ScCo₃Cs₂F₁₂ (P1̄) by r2SCAN+U → electron occupation of the 2p subshell per fluorine atom 5.7, DOS-weighted average of E − E_VBM over occupied F 2p states -4.18 eV